DFT results

Compound	Space group	System	Functional	Remark	Result	experiment
tetragonal VO2	No. 136	using the SnO2 cell parameters	PET-OMat-S (machine-learned potential)	without LO-TO splitting	ω_max(Γ) 467 cm-1	unstrained VO2 (low-temperature phase, P21/c): highest zone-centre phonon 710 cm⁻¹ (infrared-active, E perpendicular to a_m, infrared spectroscopy)
xanthoconite (Ag3AsS3)	-	under uniaxial strain of -3% in the [001] direction	mBJ	-	orientationally averaged effective hole mass (harmonic average) 1.685 m₀	-
monoclinic Ta3WSi8	No. 5	-	r²SCAN	-	⟨dNN⟩ (Ta site, 10-fold coordination) 2.695 angstrom	-
Sn3N4	I-43d	-	GGA-PBE	-	G_VRH 43.66 GPa; Young's modulus (Voigt–Reuss–Hill average) 111.1 GPa; ΔE relative to P63/m 22.62 meV/atom; VRH Poisson's ratio 0.273; empirical Vickers hardness estimate 6.593 GPa	Sn3N4 (γ, spinel, Fd-3m): shear modulus 64 GPa (nanoindentation), Vickers hardness 11 GPa
cubic ZnAg3	No. 221	-	CHGNet 0.3.0 (machine-learned potential)	-	atomic volume 17 Å³ per atom	-
GaAlSb2	R3m	-	PET-OMat-S (machine-learned potential)	-	atomic volume 30 Å³ per atom	-
monoclinic PtNi3Ge2Si2	No. 6	-	SevenNet-0 (machine-learned potential)	-	atomic volume 14 Å³ per atom	-
monoclinic Na2AgFeO3	No. 14	-	PBE+U	-	a-axis length 6.213 angstrom; b lattice parameter 12.61 angstrom; lattice constant c 6.167 angstrom; conventional-cell β 118.9 deg	-
hexagonal La4P2Te3	No. 187	-	MACE-MPA-0 (machine-learned potential)	without LO-TO splitting	ω_max(Γ) 170 cm-1	-
hexagonal SiGe	No. 187	under uniaxial strain of +2% in the [11-20] direction	HSE	doubtful: the step to a band edge, which was taken from another method's bands, may not hold here	calculated lowest direct bandgap 0.871 eV	-
tetragonal BaCaTi2O6	No. 123	uniaxial strain ∥ [001]: +2%, transverse dimensions constant	GGA-PBE	-	total energy per atom referenced to zero strain 4.387 meV/atom; uniaxial stress σ (positive in tension) 5.471 GPa	-
wurtzite MgO	No. 186	-	HSE06@PBE	-	calculated band gap Eg 5.1 eV	MgO (rock-salt, Fm-3m): band gap 7.8 eV (approximate)